Calculated properties

harmonic transition-state theory on RPBE//rev-vdW-DF2 gives CH₄* → CH₃* + H* on Si-terminated NiSi₂(111) with 5.2 CH₃ nm⁻² preadsorbed (1.15 nm² cell) a log10(k_f/s⁻¹) at 200 °C of -11.3, a log10(k_f/s⁻¹) at 300 °C of -7.6, a log10(k_f/s⁻¹) at 400 °C of -5.0, a 300 °C reverse rate constant per site at unit coverages, log10(k/s⁻¹) of -2.2 and a log10 of the reactive sticking coefficient at 300 °C, neglecting site blocking by the layer of -20.6.
r2SCAN on r2SCAN+rVV10 geometries predicts that the reaction Mg-O + NH3 → Mg-NH2 + H-O of one molecule with one Mg-O bond in amorphous CaMgSi2O6 (at one 2.1 Å bond picked for a low transition state, with the attacked Mg bonded to 5 O, and the leaving O to 1 Si, 2 Mg and 1 Ca at angles of 94°, 96° and 163° to the bond) (remark: not checked against measurements; a learned potential made the glass; other bonds change too; the search is unsure in glasses with a metal) has an E(pre-reaction complex) − E(empty glass) − E(free molecule) of -0.20 eV.
binary-encounter-Bethe (BEB) theory on Hartree-Fock orbitals with an ωB97M-V threshold predicts that gaseous CrO2(OH)(OtBu) (name: (tert-butoxo)(hydroxo)dioxochromium) (remark: not checked against measurements; its ionization threshold is unsure) has a peak electron-impact total ionization cross section (TICS) of 17.8 Å² and an electron kinetic energy at the ionisation cross-section peak (E_peak) of 92 eV.
DFT-HSE06 gives C on Al's site in alpha-Al2O3 [R-3c] (remark: the host's gap may be too narrow; this method missed its lab check) a (0/-1) thermodynamic transition level above the valence band edge of 5.02 eV and a (0/-1) thermodynamic transition level below the conduction band edge of 3.10 eV.